Calculated properties

Q: What does r²SCAN give for an In atom (bonded to 4 O; to 5 O without the defect; 2.14 Å from the defect) at an O vacancy (charge 0; the missing O was bonded to 1 In and 3 Zn; nearest metals Zn at 1.5 Å, Zn at 1.5 Å, In at 2.1 Å, Zn at 2.5 Å and Zn at 3.0 Å) in non-crystalline In-Zn oxide of metal composition In:Zn = 1:3 (remark: not checked against measurements; a learned potential made the glass; it may ionize in a larger cell; with the core hole its sign may differ)?
A: The initial-state contribution to the In 1s binding energy shift from the average over In atoms in the defect-free film is 0.08 eV and the initial-state In 1s core-level shift (CLS) from the same atom's binding energy in the pristine structure is 0.42 eV.

Task: estimate the HSE06 on r2SCAN geometries result for an O atom (bonded to 3 Ga; 3.43 Å from the defect) at interstitial H (charge +1; as a hydroxyl; nearest metals Ga at 2.4 Å, Ga at 2.4 Å, Ga at 2.8 Å, Zn at 2.9 Å and Ga at 3.0 Å) in a-InGaZnO (In:Ga:Zn = 1:4:1) (remark: such values missed their lab check; a learned potential made the glass).
Answer: C_Q(¹⁷O) 2.68 MHz